[r2SCAN+rVV10] GaN(10-10) clean surface, reaction NH3(g) → NH2* + H* (dissociative adsorption; NH2 goes to the Ga atom and H to the N atom) at two top atoms that face each other across a trough (bare Ga and bare N), cell cross-section 1.32 nm² parallel to the surface: TS distance between the N and Ga atoms that become bonded = 1.97 Å, TS distance between the H and N atoms that become bonded = 1.29 Å, TS bond length of the N–H bond that is cleaved = 1.33 Å, lower bound on the TS imaginary frequency = 1103 cm-1